Calculated properties

With DFT-r2SCAN, we obtain for a Ga atom (bonded to 4 O; 3.15 Å from the defect) at an O vacancy holding one H (charge +1; as H on metal; the missing O was bonded to 2 Ga and 1 Zn; nearest metals Ga at 1.7 Å, Zn at 3.0 Å, Ga at 3.0 Å, Ga at 3.2 Å and Ga at 3.5 Å) in amorphous Ga-Zn oxide (Ga:Zn = 2:1) (remark: not checked against measurements; a learned potential made the glass; includes a lasting rearrangement of the glass; without the cell's charged background, about 0.2 eV higher per unit of positive charge; with the core hole its sign may differ) an initial-state Ga 1s core-level binding energy shift relative to the Ga average in the defect-free film of 0.10 eV and a ΔEB(Ga 1s, initial state) with respect to the same site in the defect-free cell of 0.47 eV.
With DFT-r2SCAN, we obtain for a Ga atom (bonded to 3 O and 1 H; to 4 O without the defect; 1.76 Å from the defect) at an O vacancy holding one H (charge +1; as H on metal; the missing O was bonded to 1 In and 2 Ga; nearest metals Ga at 1.8 Å, Ga at 1.9 Å, In at 2.4 Å, Ga at 3.2 Å and Ga at 3.5 Å) in amorphous InGaZnO_x (In/Ga/Zn molar ratio 1/4/1) (remark: not checked against measurements; a learned potential made the glass; without the cell's charged background, about 0.2 eV higher per unit of positive charge; with the core hole its sign may differ) an initial-state Ga 1s core-level binding energy shift relative to the Ga average in the defect-free film of 0.67 eV and a ΔEB(Ga 1s, initial state) with respect to the same site in the defect-free cell of 0.72 eV.
With DFT-r2SCAN, we obtain for a Ga atom (bonded to 4 O; 3.09 Å from the defect) at an O vacancy (charge +2; the missing O was bonded to 3 Ga; nearest metals Ga at 2.2 Å, Ga at 2.5 Å, Ga at 2.6 Å, Ga at 3.1 Å and Zn at 3.1 Å) in amorphous gallium zinc oxide with an atomic Ga:Zn ratio of 5:1 (remark: not checked against measurements; a learned potential made the glass; without the cell's charged background, about 0.2 eV higher per unit of positive charge; with the core hole its sign may differ) an initial-state Ga 1s core-level binding energy shift relative to the Ga average in the defect-free film of 0.14 eV and a ΔEB(Ga 1s, initial state) with respect to the same site in the defect-free cell of 0.08 eV.
Calculations on a Ga atom (bonded to 4 O; 3.54 Å from the defect) at an O vacancy (charge 0; the missing O was bonded to 2 Ga and 1 Zn; nearest metals Ga at 1.4 Å, Zn at 1.9 Å, Ga at 2.0 Å, Ga at 3.3 Å and Ga at 3.4 Å) in amorphous Ga-Zn oxide (Ga:Zn = 1:1) with DFT-r2SCAN (remark: not checked against measurements; a learned potential made the glass; with the core hole its sign may differ) yield an initial-state Ga 1s core-level binding energy shift relative to the Ga average in the defect-free film of -0.11 eV and a ΔEB(Ga 1s, initial state) with respect to the same site in the defect-free cell of 0.11 eV.
With DFT-r2SCAN, we obtain for a Ga atom (bonded to 5 O; 2.49 Å from the defect) at an O vacancy holding two H (charge +2; as one H on metal and a hydroxyl; the missing O was bonded to 2 In and 2 Ga; nearest metals Ga at 1.7 Å, In at 2.3 Å, In at 2.4 Å, Ga at 2.6 Å and In at 3.5 Å) in amorphous In-Ga-Zn oxide (In:Ga:Zn = 3:2:1) (remark: not checked against measurements; a learned potential made the glass; without the cell's charged background, about 0.2 eV higher per unit of positive charge; with the core hole its sign may differ) an initial-state Ga 1s core-level binding energy shift relative to the Ga average in the defect-free film of -0.02 eV and a ΔEB(Ga 1s, initial state) with respect to the same site in the defect-free cell of 0.41 eV.
With DFT-r2SCAN, we obtain for a Ga atom (bonded to 5 O; 3.68 Å from the defect) at an O vacancy (charge +2; the missing O was bonded to 3 Ga; nearest metals Ga at 2.1 Å, Ga at 2.4 Å, Ga at 2.5 Å, In at 3.2 Å and Ga at 3.3 Å) in amorphous In-Ga oxide (In:Ga = 1:2) (remark: not checked against measurements; a learned potential made the glass; without the cell's charged background, about 0.2 eV higher per unit of positive charge; with the core hole its sign may differ) an initial-state Ga 1s core-level binding energy shift relative to the Ga average in the defect-free film of 0.26 eV and a ΔEB(Ga 1s, initial state) with respect to the same site in the defect-free cell of -0.01 eV.
Calculations on a Ga atom (bonded to 5 O; 3.90 Å from the defect) at an O vacancy holding one H (charge -1; as H on metal; the missing O was bonded to 3 Ga; nearest metals Ga at 1.9 Å, Ga at 2.1 Å, Ga at 2.2 Å, Ga at 3.2 Å and Ga at 3.3 Å) in amorphous indium gallium oxide with an atomic In:Ga ratio of 1:5 with DFT-r2SCAN (remark: not checked against measurements; a learned potential made the glass; metals trap two of the electrons, and in HSE06 such forms are almost never as stable as charge +1; without the cell's charged background, about 0.2 eV higher per unit of positive charge; with the core hole its sign may differ) yield an initial-state Ga 1s core-level binding energy shift relative to the Ga average in the defect-free film of -0.26 eV and a ΔEB(Ga 1s, initial state) with respect to the same site in the defect-free cell of 0.03 eV.
With DFT-r2SCAN, we obtain for a Ga atom (bonded to 5 O; 3.89 Å from the defect) at an O vacancy (charge +2; the missing O was bonded to 2 Ga and 1 Zn; nearest metals Ga at 1.9 Å, Zn at 2.3 Å, Ga at 2.6 Å, Zn at 3.2 Å and Zn at 3.2 Å) in amorphous In-Ga-Zn oxide (In:Ga:Zn = 1:2:1) (remark: not checked against measurements; a learned potential made the glass; without the cell's charged background, about 0.2 eV higher per unit of positive charge; with the core hole its sign may differ) an initial-state Ga 1s core-level binding energy shift relative to the Ga average in the defect-free film of -0.17 eV and a ΔEB(Ga 1s, initial state) with respect to the same site in the defect-free cell of -0.24 eV.
Calculations on a Ga atom (with a share of the trapped electrons; neighbours O at 1.88, 1.90 and 1.96 Å; nearest metal In at 2.71 Å; 1.75 Å from the defect) at an O vacancy with one H 2.7 Å away (charge -1; as H on metal; the missing O was bonded to 2 In and 1 Ga; the metals nearest to the vacant site are In at 1.5 Å, Ga at 1.7 Å, In at 2.9 Å, Zn at 3.2 Å and In at 3.3 Å) in amorphous InGaZnO_x (In/Ga/Zn molar ratio 3/1/1) with DFT-r2SCAN (remark: not checked against measurements; a learned potential made the glass; metals trap two of the electrons, and in HSE06 such forms are almost never as stable as charge +1; includes a lasting rearrangement of the glass; without the cell's charged background, about 0.2 eV higher per unit of positive charge; with the core hole its sign may differ) yield an initial-state Ga 1s core-level binding energy shift relative to the Ga average in the defect-free film of 0.34 eV and a ΔEB(Ga 1s, initial state) with respect to the same site in the defect-free cell of 0.16 eV.
Calculations on a Ga atom (bonded to 4 O; 2.81 Å from the defect) at an O vacancy holding one H (charge -1; as H on metal; the missing O was bonded to 1 Ga and 3 Zn; nearest metals Zn at 1.5 Å, Ga at 1.7 Å, Zn at 2.0 Å, Zn at 2.3 Å and Ga at 3.5 Å) in amorphous InGaZnO_x (In/Ga/Zn molar ratio 1/3/6) with DFT-r2SCAN (remark: not checked against measurements; a learned potential made the glass; metals trap two of the electrons, and in HSE06 such forms are almost never as stable as charge +1; without the cell's charged background, about 0.2 eV higher per unit of positive charge; with the core hole its sign may differ) yield an initial-state Ga 1s core-level binding energy shift relative to the Ga average in the defect-free film of -0.07 eV and a ΔEB(Ga 1s, initial state) with respect to the same site in the defect-free cell of -0.03 eV.